Calculated properties

compound & case & functional & remark & E$_{def}$(surface) [eV] & deformation energy of the adsorbate [eV] & interaction energy between the deformed adsorbate and the deformed surface [eV] & nonlocal dispersion component of E$_{ads}$ [eV] \\
\hline
Si(nPr)Cl3 adsorbed on amorphous SiO2 with 4.1 F per nm² & adsorbed as the whole molecule, 0.69 per square nanometre & r²SCAN+rVV10 & one small patch, and a learned potential made the glass; the surface is metastable, as it has a lower form & 0.02 & 0.02 & -0.66 & -0.49 \\